formula, space group, functional, volume [Å³/atom]
HgCd2S3, P-4m2, Stillinger-Weber (force field), 25